First-principles data

Compound  Space group  Method  Density [g/cm³]  Energy above competing phases [meV/atom]  Cohesive energy [eV/atom]  States at Fermi level [per eV per atom]
OsSbV₁₄  C2/m  DFT (r2SCAN)  7.74  38  4.90  1.15